DFT results

Ta3NbC4 (space group Fmm2) was studied in HSE06, where its theoretical band gap Eg equals 0.00 eV.

Pt5Zn3 (space group Pbam) was studied in PBEsol (remark: without LO-TO splitting), where its maximum zone-center phonon frequency (no LO-TO splitting) equals 221 cm-1.